{"compound": "clean ruthenium (0001) versus OH-terminated amorphous SiO2 (4.1 OH/nm²)", "system": "initial uptake of tricarbonyl(trimethylenemethane)ruthenium after the inhibitor thiophene (100 Pa; a layer with a one-molecule gap in each cell wherever it stays), gas-phase precursor at a pressure of 10 Pa", "method": "transition-state theory on optB88-vdW//r2SCAN+rVV10 (no better than guessing on published processes)", "remark": "r2SCAN+rVV10 missed its lab check on sticking probabilities; first steps on ideal surfaces, not a film's selectivity; one patch of a glass that a learned potential made; the limits are for a further step that takes 1 s or no time; the reference surface relaxed to a lower form; the slab has a lower form; this approach missed its lab check on selectivity; uptake on Ru(0001) is rough", "lower limit of log10 of the uptake rate on Ru(0001) over that on SiO2 (250 °C)": 3.1, "lower limit of log10 of the uptake rate on Ru(0001) over that on SiO2 (350 °C)": 2.7, "upper limit of log10 of the uptake rate on Ru(0001) over that on SiO2 (250 °C)": 5.3, "upper limit of log10 of the uptake rate on Ru(0001) over that on SiO2 (350 °C)": 6.6}
{"compound": "monoclinic HfO2", "space_group": "P21/c", "system": "N on O's site next to N on O's site, charge +1, spin 1/2, on the O site with 3 Hf at a mean 2.08 Å and the O site with 3 Hf at a mean 2.08 Å, about C1 symmetry, nucleus: N with 1 N at 1.36 Å and 3 Hf at 2.19 to 2.20 Å, part of the defect, 1.36 Å from the atom with the most spin", "method": "PBEsol on HSE06 geometries", "isotropic ¹⁴N hyperfine coupling a [MHz]": 2.21, "axial ¹⁴N hyperfine coupling b (A∥ = a + 2b) [MHz]": 12.8, "net spin on the atom (in its Voronoi cell) [electrons]": 0.254}
{"compound": "bare tetragonal SrTiO3(001), TiO2-ended", "system": "surface Sr atom (bonded to 12 O; 1.8 Å below the surface's top heavy atom; one of 8 alike)", "method": "r2SCAN ΔSCF on r2SCAN+rVV10 geometries", "remark": "its lab check passed, but had no case like this; the real surface's full reconstruction is left out; its calibration, in a metal, may not carry over", "core-level Sr 3d5/2 binding energy (from the vacuum level, calibrated to one measured line) [eV]": 137.71}
{"compound": "hexagonal MoP", "space_group": "P-6m2, no. 187", "system": "unsupported (0001) film with a thickness of 0.8 nm, made, 5 atomic layers thick, Mo-terminated top and bottom, top side covered with 5.5 ordered Cl adatoms per nm², current in the [11-20] direction at 300 K", "method": "r2SCAN meta-GGA", "remark": "not checked against measurements; the adsorbed atoms are so close that they probably repel and overlap; for the clean film: magnetic here, unlike the bulk, perhaps spuriously; for the clean film: functionals differ widely on its moments", "ratio to the clean film's ballistic conductance (along the same crystal direction)": 0.925}
{"compound": "B at the Σ5 (310)[001] symmetric tilt grain boundary in fcc Ir", "system": "with 1.07 solute atoms per square nanometre", "method": "r2SCAN meta-GGA", "remark": "this method missed its lab check", "segregation energy from its most stable site in bulk Ir (negative if bound) (most stable site) [eV]": -1.77}
{"compound": "non-crystalline Al2O3 with 7.2 surface OH groups per square nanometer", "system": "(tert-butyl)(dimethylamino)dimethylsilane adsorbed, 1.11 nm² supercell, gas pressure 10 Pa", "method": "transition-state theory on ωB97M-V//r2SCAN+rVV10", "remark": "not checked against measurements; one patch of a glass that a learned potential made; the slab has a lower form", "log10 of the equilibrium fractional coverage by the intact molecule, ignoring reactions (250 °C)": -5.2}
{"compound": "gas-phase reaction Ni(CO)3(NMe3) → Ni(CO)2(NMe3) + CO", "method": "PBE0-D3(BJ)", "Ni-C distance to the leaving ligand in the reactant [Å]": 1.776, "total Wiberg-Mayer bond order to the leaving ligand": 0.72, "relaxed force constant of the bond that breaks [N/m]": 251, "Bader charge on the leaving ligand in the reactant [e]": -0.21, "electronic dissociation energy to unrelaxed fragments [kJ/mol]": 183}
{"compound": "otherwise H-covered Si(001)-2×1 with rebonded SB steps", "system": "reaction GaCl3(g) → GaCl2* + Cl* (dissociative adsorption) at the two atoms of the upper terrace's last dimer (bare Si and bare Si), 4.73 nm² cell", "method": "r2SCAN+rVV10", "remark": "not checked against measurements", "adsorption energy before reaction (negative if bound) [eV]": -1.67, "reaction energy (from the separated reactants to the product) [eV]": -2.75}
{"compound": "pristine C54-TiSi2(001)", "system": "reaction MoO2(acac)2 → MoO(acac)2* + O* (with further changes of bonds; MoO2(acac)2 = bis(acetylacetonato)dioxomolybdenum), simulation cell cross-section 1.57 nm²", "method": "rev-vdW-DF2//r2SCAN+rVV10", "remark": "not checked against measurements; its electronic state is in doubt; other bonds change too; the slab has a lower form", "reaction energy (from the separated reactants to the adsorbed products) [eV]": -5.69}
{"compound": "reaction Mo(N(CH3)2)2* + H* → Mo(N(CH3)2)* + HN(CH3)2* on Mo(111)", "method": "harmonic transition-state theory on r2SCAN+rVV10//rev-vdW-DF2", "remark": "the same calculation in rev-vdW-DF2 missed its lab check on barriers", "log10 of the backward rate constant in s⁻¹ (300 °C, per site at unit coverages)": 7.6}
{"compound": "wurtzite AlN with Sc on 27.1% of the cation sites", "system": "(0001) film at -1% biaxial strain, one quasi-random Al35Sc13N48 cell, single domain", "method": "DFT-LDA", "remark": "not checked against measurements", "piezoelectric constant d33,f of a clamped film (along its normal) [pm/V]": 8.50}
{"compound": "amorphous SiO2 surface carrying 4.1 × 10¹⁴ OH/cm²", "system": "band of the Si-O stretch of OH bonded to Si (mixed with the motion of the slab's own bonds; bend of OH bonded to Si; the lower in wavenumber of 2 such; 3 modes per cell) at the reacting site after the step O-H* + HfCl4 → O-HfCl3* + HCl, supercell cross-section 1.5 nm²", "method": "r2SCAN+rVV10", "remark": "such values missed their lab check in r2SCAN+rVV10; one small patch, and a learned potential made the glass; the product may have lower forms", "harmonic wavenumber (intensity-weighted mean) [cm-1]": 972, "harmonic wavenumber with D in place of H [cm-1]": 904}
{"compound": "monoclinic InGaZnO4", "space_group": "P2/m, no. 10", "system": "W_In–Zn_Ga center, cations ordered, energetically most favourable configuration at each charge", "method": "HSE06 hybrid DFT", "remark": "the supercell may bias an open shell's anisotropy; not checked against measurements", "transition level above the valence band top at a hydrostatic volume change of -1.5% (+2/+1) [eV]": 2.318, "transition level above the valence band top at a hydrostatic volume change of +1.5% (+2/+1) [eV]": 2.493, "transition level above the valence band top at -2% biaxial strain in the (001) plane (+2/+1) [eV]": 2.606, "transition level above the valence band top at +2% biaxial strain in the (001) plane (+2/+1) [eV]": 2.316, "transition level above the valence band top at -1% strain under uniaxial stress along [100] (+2/+1) [eV]": 2.403, "transition level above the valence band top at +1% strain under uniaxial stress along [100] (+2/+1) [eV]": 2.417}
{"compound": "gas-phase dissociation HfPhCl3 → HfPhCl2 + Cl", "method": "ωB97M-V//ωB97X-D3(BJ)", "remark": "not checked against measurements", "bond dissociation energy at 0 K [eV]": 5.39}
{"compound": "amorphous Ga-Zn-O with Ga:Zn = 1:5", "system": "O atom (neighbours Ga at 1.87 Å (which has 4 O), Zn at 1.95 Å (4 O), Zn at 1.97 Å (3 O); 2.95 Å from the defect) at an O vacancy (charge +1; the missing O was bonded to 1 Ga and 2 Zn; nearest metals Zn at 1.5 Å, Zn at 1.8 Å, Ga at 2.9 Å, Zn at 3.0 Å and Zn at 3.5 Å)", "method": "r2SCAN meta-GGA", "remark": "a learned potential made the glass; it may ionize in a larger cell; this form is never the stable one in HSE06", "net s spin on the atom (in its PAW sphere) [electrons]": 0.017, "net p spin on the atom (in its PAW sphere) [electrons]": 0.050}
{"compound": "one rhenium atom on a suspended hexagonal BN single layer with a four-atom nanopore centred on a missing N site, its three neighbours also missing", "method": "r2SCAN+rVV10", "remark": "this method missed its lab check", "energy relative to bulk Re (at its deepest site) [eV]": -2.25, "energy relative to an adatom on the pristine sheet (at its deepest site) [eV]": -9.99}
{"compound": "overall reaction Ni(PF3)4 (g) + 2SiHCl3 (g) + 2H2 (g) → NiSi2 (s) + 4PF3 (g) + 6HCl (g)", "method": "ωB97M-V with measured sublimation enthalpies and rev-vdW-DF2's formation energy of the solid", "remark": "this method missed its lab check", "reaction enthalpy at 298 K [eV]": 4.55}
{"compound": "amorphous In-Ga-O with In:Ga = 1:2", "system": "O atom (bonded to 2 In and 1 Ga; 2.03 Å from the defect) at an O vacancy (charge 0; the missing O was bonded to 4 In; nearest metals In at 1.9 Å, In at 2.1 Å, In at 2.2 Å, Ga at 3.3 Å and In at 3.6 Å)", "method": "LAK on r2SCAN geometries", "remark": "such values missed their lab check; a learned potential made the glass", "quadrupole coupling C_Q of ¹⁷O [MHz]": 4.64}
{"compound": "amorphous In-Zn-O with In:Zn = 1:3", "system": "O atom (bonded to 4 Zn at 1.98 to 2.20 Å), defect-free, melt-quenched sample 1", "method": "LAK on r2SCAN geometries", "remark": "such values missed their lab check; a learned potential made the glass", "quadrupole coupling C_Q of ¹⁷O [MHz]": -2.11}
{"compound": "gas-phase ion-pair formation e⁻ + ZrCl4(thf) → ZrCl4⁻ + THF⁺ + e⁻", "system": "thf: tetrahydrofuran", "method": "B2GP-PLYP-D3(BJ)//ωB97X-D3(BJ)", "remark": "not checked against measurements", "thermochemical threshold energy at 0 K [eV]": 8.83}
{"compound": "perovskite polymorph of CaTiO3", "system": "film orientation: (001), biaxial strain: -3%, SG: Pm", "method": "r2SCAN+rVV10", "remark": "not checked against measurements", "strain energy relative to the stress-free cell [meV per formula unit]": 112.0, "mean in-plane stress (positive if tensile) [GPa]": -10.8}
{"compound": "bare TiN(100)", "system": "H2O adsorbed on a full inhibitor layer of acetic acid (bound by AcOH → C2H3O2* + ½ H2; 5.6 per nm²), 1.78 nm² cell, gas at 10 Pa", "method": "transition-state theory on rev-vdW-DF2//r2SCAN+rVV10", "remark": "r2SCAN+rVV10 missed its lab check on layers' densities and losses", "log10 of the equilibrium fractional coverage by the intact molecule, ignoring reactions (250 °C)": -5.9}
{"compound": "Zn solute at the (11-22)[1-100] symmetrical tilt grain boundary in hcp Ru", "system": "X_Ru substitutional at the GB, distance to GB plane 1.2 Å, one X atom per 0.95 nm²", "method": "r2SCAN meta-GGA", "remark": "this method missed its lab check", "segregation energy from a substitutional site in bulk Ru (negative if bound) [eV]": -0.27}
{"compound": "gaseous NbCl5(C2H4)", "method": "PBE0-D3(BJ)", "dipole moment [D]": 1.86, "HOMO energy [eV]": -8.64, "calculated HOMO-LUMO gap [eV]": 4.52, "zero-point energy [kJ/mol]": 159.0, "standard entropy at 298 K [J/(mol K)]": 470, "harmonic wavenumber of the strongest infrared band [cm-1]": 390}